bare Cu(111) surface, HfCl4 adsorbed on a full inhibitor layer of 1,2-ethanedithiol (bound by ethanedithiol → C2H5S2* + ½ H2; 6.1 per nm²), less one molecule per cell,, 1.48 nm² supercell, gas pressure 10 Pa by transition-state theory on rev-vdW-DF2//r2SCAN+rVV10 (remark: not checked against measurements; the reference layer relaxed to a lower form; with estimated vibrations) → log10 of the equilibrium fractional coverage by the intact molecule, ignoring reactions (250 °C) -2.7
bare Co(0001) surface, tricarbonyl(trimethylenemethane)ruthenium adsorbed on a full inhibitor layer of trimethoxy(propyl)silane (bound by Si(nPr)(OMe)3 → SiC6H15O3* + ½ H2; 1.4 per nm²), 1.47 nm² supercell, gas pressure 10 Pa by transition-state theory on r2SCAN+rVV10 (remark: not checked against measurements; it binds more strongly between the inhibitors; with estimated vibrations) → log10 of the equilibrium fractional coverage by the intact molecule, ignoring reactions (250 °C) -9.3